Simulation summary

With MS1, we obtain for CrMo2TaO6 in R3 (remark: doubtful: the run may have ended in a false, metastable or unconverged electronic or spin state) a total magnetic moment per atom of 0.05 μB/atom.

Calculations on Lu4NbV3Si4 in I-42m with DFT (PBEsol) (remark: doubtful: two programs disagree under PBEsol) yield a total magnetic moment per atom of 0.13 μB/atom.

With vdW-DF, we obtain for stannite SnCoAg2S4 a total magnetic moment per atom of 0.00 μB/atom.

Calculations on CoCa2O3 in P-3m1 with HSE06 hybrid DFT yield a total magnetic moment per atom of 0.50 μB/atom.

Calculations on ZrMnCu2S4 in Fmm2 with HSE06 hybrid DFT yield a total magnetic moment per atom of 0.00 μB/atom.

Calculations on MoNaCl6 in R-3 (+1% uniaxial strain along [0001]) with r2SCAN meta-GGA yield a total magnetic moment per atom of 0.12 μB/atom.

With MS-PBEl, we obtain for LiFeF6 in R-3 a total magnetic moment per atom of 0.38 μB/atom.

Calculations on Fe4PdCr in F-43m with DFT (PBEsol) (remark: doubtful: the cells may be in different spin or electronic states, so their differences needn't come from the stated change) yield a total magnetic moment per atom of 0.97 μB/atom.

Calculations on PtMn2W in P4/mmm with SOGGA11 yield a total magnetic moment per atom of 0.38 μB/atom.

Calculations on AlVO3 in R-3 with HSE06 hybrid DFT yield a total magnetic moment per atom of 0.40 μB/atom.

Calculations on VTaGe in P-62m with DFT (PBEsol) yield a total magnetic moment per atom of 0.32 μB/atom.

Calculations on L12 Fe3Ge (+1.6% biaxial strain in the (001) plane, other dimensions held) with DFT-LDA yield a total magnetic moment per atom of 1.58 μB/atom. Experiment gives unstrained Fe3Ge (cubic L1_2 (ε1), Pm-3m) a saturation moment per atom of 1.65 μB (0 K).

Calculations on NaScMnCl6 in P312 with TASK yield a total magnetic moment per atom of 0.56 μB/atom.

Calculations on NiPd4 in I4/mmm (+1% uniaxial strain along [110]) with DFT-LDA yield a total magnetic moment per atom of 0.37 μB/atom.

With DFT (PBEsol), we obtain for CrS in P63/mmc (remark: not the ground state) a total magnetic moment per atom of 1.18 μB/atom.

Calculations on Mo2VTiO6 in R3 with SOGGA (remark: doubtful: the run may have ended in a false, metastable or unconverged electronic or spin state) yield a total magnetic moment per atom of 0.13 μB/atom.

With DFT (PBEsol), we obtain for Sr2Fe2OSe2F2 in I4/mmm a total magnetic moment per atom of 0.85 μB/atom.

With DFT-LDA, we obtain for BiPtEr in F-43m (on the lattice of ErPtSb) a total magnetic moment per atom of 0.94 μB/atom.

Calculations on VRb2Br4I2 in C2/m with r2SCAN meta-GGA yield a total magnetic moment per atom of 0.11 μB/atom.

With HISS, we obtain for SnMnNa2Cl6 in R3 (on the lattice of Na2MnSnBr6) a total magnetic moment per atom of 0.50 μB/atom.

Calculations on Ti3CoRh2 in P4/mmm with HISS (remark: doubtful) yield a total magnetic moment per atom of 0.18 μB/atom.

With DFT-LDA, we obtain for LiMn2IO6 in R3 a total magnetic moment per atom of 0.20 μB/atom.

Calculations on GaFe5 in C2/m (+2.4% uniaxial strain along [010]) with r2SCAN meta-GGA yield a total magnetic moment per atom of 2.11 μB/atom.

Calculations on CoAgP in F-43m (on the lattice of RhCoP) with DFT (PBEsol) yield a total magnetic moment per atom of 0.00 μB/atom.

With r2SCAN+rVV10, we obtain for LaRhBiO6 in P312 a total magnetic moment per atom of 0.11 μB/atom.

Calculations on NiAu in P4/nmm with LDA+SOC yield a total magnetic moment per atom of 0.23 μB/atom.

Calculations on La2Mn2O3Te2 in I4/mmm (-2.4% biaxial strain in the (100) plane) with HSE06 hybrid DFT yield a total magnetic moment per atom of 0.00 μB/atom.

Calculations on Au5Cr in Cmmm (on the lattice of WAu5) with r2SCAN meta-GGA yield a total magnetic moment per atom of 0.71 μB/atom.

Calculations on NiCoRh8 in P2/m with DFT (PBEsol) yield a total magnetic moment per atom of 0.29 μB/atom.

With DFT (PBEsol), we obtain for InMnAgTe3 in P1 (+3% biaxial strain in the (100) plane) a total magnetic moment per atom of 0.00 μB/atom.

With rVV10, we obtain for Ti2VHfS8 in P3m1 (on the lattice of HfZrTi2S8) a total magnetic moment per atom of 0.09 μB/atom.

Calculations on CuSrO6I in P312 (+0.75% uniaxial strain along [1-100]) with HSE06 hybrid DFT (remark: doubtful: two programs disagree under PBEsol) yield a total magnetic moment per atom of 0.22 μB/atom.